Compound; Case; Functional; Remark; Result
acac adsorbed on Pt(111); acac: acetylacetonate; optB88-vdW//rev-vdW-DF2; the same calculation in rev-vdW-DF2 missed its lab check; ΔEf (vs. CH4(g), H2O(g), H2(g)) 4.72 eV
one F atom replacing one O atom in a-InGaZnO4 at a reduced density of 5.24 g/cm³; O site, d(O–Ga) = 1.82, 1.89 Å and d(O–Zn) = 2.03 Å in the pristine structure, EF = E_CBM, chemical potentials from ½F2 and ½O2; r2SCAN; "a learned potential made the glass; not checked against measurements; one site in one model"; E^f (q = +1) -0.86 eV
interstitial O in a non-crystalline In-Ga-Zn mixed oxide (In:Ga:Zn = 10:1:1 by moles of metal); site hosting a peroxo group at defect charge 0, one O neighboring Zn at 2.10 Å and In at 2.28 Å, its partner three In at 2.18, 2.19 and 2.37 Å, Fermi level at the bottom of the conduction band, with respect to 1/2 O2; HSE06; "a learned potential made the glass; not checked against measurements, and a related check on crystals missed; a single hole may be bound too weakly; one site in one model; includes a lasting rearrangement of the glass"; E^f (q = -1) 1.04 eV
interstitial H in non-crystalline In-Zn oxide of metal ratio In:Zn = 2:1; averaged over sites, EF = CBM, ½H2 reference; HISS; "a learned potential made the glass; not checked against measurements"; E^f (q = +1) -0.96 eV
NH2 adsorbed on the W(110) surface; -; RPBE//rev-vdW-DF2; the same calculation in rev-vdW-DF2 missed its lab check; E_form using NH3 gas and H2 gas as references -0.85 eV
surface-bound Ni(CH3CH(CH3)NC(CH2)NCH(CH3)CH3) on NiSi (111), Ni/Si-terminated; -; r2SCAN+rVV10//rev-vdW-DF2; the same calculation in rev-vdW-DF2 missed its lab check; reaction energy to form it from solid nickel and gaseous CH4, NH3 and H2 5.59 eV
cyclo[CH(Si)CHCHCHCH] adsorbed on Si-terminated NiSi2(111); -; rev-vdW-DF2; this method missed its lab check; ΔEf (vs. SiH4(g), CH4(g), H2(g)) 5.23 eV
Rh(CO)2 adsorbed on the Rh(111) surface; -; RPBE//rev-vdW-DF2; the same calculation in rev-vdW-DF2 missed its lab check; reaction energy to form it from solid rhodium and gaseous CH4, H2O and H2 3.38 eV
Ta(N(CH3)2)4(NH) adsorbed on N-terminated ε-TaN(10-11); -; r2SCAN+rVV10//rev-vdW-DF2; "the same calculation in rev-vdW-DF2 missed its lab check; some starts fell apart, so it may be short-lived"; reaction energy to form it from solid tantalum and gaseous CH4, NH3 and H2 2.46 eV
NH2 adsorbed on Ru(10-11); -; optB88-vdW//rev-vdW-DF2; the same calculation in rev-vdW-DF2 missed its lab check; E_form using NH3 gas and H2 gas as references -1.02 eV
SiHI adsorbed on Mo(110); -; rev-vdW-DF2; "this method missed its lab check; some starts fell apart, so it may be short-lived"; ΔEf (vs. SiH4(g), HI(g), H2(g)) -2.73 eV
SiBr* on tetragonal MoSi2(110) (Mo/Si termination); -; RPBE//rev-vdW-DF2; "the same calculation in rev-vdW-DF2 missed its lab check; some starts fell apart, so it may be short-lived"; ΔEf (vs. SiH4(g), HBr(g), H2(g)) -1.03 eV
one added water molecule (whole or as two hydroxyls) in amorphous In-Ga oxide (In:Ga = 3:1); at a site beside a void where it rests at charge 0 as two hydroxyls, with O bonded to Ga at 1.95 Å, In at 2.14 Å, In at 2.30 Å, and O bonded to Ga at 1.88 Å, In at 2.24 Å, Fermi level at the conduction band minimum, against water vapour; HSE06 (relaxed in HSE06); "a learned potential made the glass; not checked against measurements, and a related check on crystals missed; without dispersion; one site in one model; includes a lasting rearrangement of the glass"; E^f (q = 0) -0.89 eV
interstitial Cl in non-crystalline In-Zn oxide of metal ratio In:Zn = 1:3; at a site where it rests at charge -1 as a chloride ion, with Cl bonded to Zn at 2.51 Å, Zn at 2.53 Å, In at 2.71 Å, Zn at 2.75 Å, Fermi level at the conduction band minimum, against ½Cl2; HSE06; "a learned potential made the glass; not checked against measurements; one site in one model"; E^f (q = -1) -0.35 eV
CCHCC/PtSi(011), Si-terminated, axes b < a < c; -; RPBE//rev-vdW-DF2; the same calculation in rev-vdW-DF2 missed its lab check; E_form using CH4 gas and H2 gas as references 8.11 eV
one N atom replacing one O atom in amorphous In-Zn oxide (In:Zn atomic ratio 1:5); former O site (4 × Zn, originally 1.94, 1.94, 2.03, 2.14 Å), EF at CB edge, vs. 1/2 N2 and 1/2 O2; r2SCAN; "a learned potential made the glass; not checked against measurements, and a related check on crystals missed; a single hole may be bound too weakly; one site in one model"; E^f (q = 0) 4.79 eV
CHC(CF)O adsorbed on the Cu(111) surface; -; optB88-vdW//rev-vdW-DF2; the same calculation in rev-vdW-DF2 missed its lab check; formation energy referenced to gas-phase CH4, H2O, HF and H2 6.69 eV
SiFI adsorbate on NbSi2(10-12), Si-terminated; -; RPBE//rev-vdW-DF2; "the same calculation in rev-vdW-DF2 missed its lab check; some starts fell apart, so it may be short-lived"; formation energy referenced to gas-phase HF, SiH4, HI and H2 -1.74 eV
CH3N(CH)CH3 on Ni-terminated δ-Ni2Si(100), axes b < a < c; -; rev-vdW-DF2; this method missed its lab check; ΔEf (vs. CH4(g), NH3(g), H2(g)) 2.63 eV
CoF adsorbate on CoSi2(111), Si-terminated; -; r2SCAN+rVV10//rev-vdW-DF2; "the same calculation in rev-vdW-DF2 missed its lab check; some starts fell apart, so it may be short-lived"; formation energy relative to Co(s), HF(g) and H2(g) -0.62 eV
nitrogen incorporated in place of oxygen in an amorphous oxide of In, Ga and Zn in the atomic ratio 1:2:1; O site with initial bond lengths O–Zn 1.93, 1.94, 2.01 Å and O–Ga 2.02 Å, Fermi level at the CBM, chemical potentials from ½N2 and ½O2; DD-PBE0; "a learned potential made the glass; not checked against measurements, and a related check on crystals missed; one site in one model"; "E^f (q = +1) 6.45 eV; E^f (q = -1) 3.73 eV"
W(CH3) on tetragonal WSi2(112) with Si termination; -; RPBE//rev-vdW-DF2; the same calculation in rev-vdW-DF2 missed its lab check; formation energy relative to W(s), CH4(g) and H2(g) 1.05 eV
CHCC adsorbate on RuAl(100), Al-terminated; -; RPBE//rev-vdW-DF2; the same calculation in rev-vdW-DF2 missed its lab check; E_form using CH4 gas and H2 gas as references 5.46 eV
one N atom replacing one O atom in amorphous Ga-Zn oxide (Ga:Zn atomic ratio 2:1); relative to half a molecule each of N2 and O2, electron chemical potential at the CBM, O site originally bonded to Ga at 1.85, 1.90 and 1.90 Å; r2SCAN; "a learned potential made the glass; not checked against measurements, and a related check on crystals missed; a single hole may be bound too weakly; one site in one model"; E^f (q = 0) 4.32 eV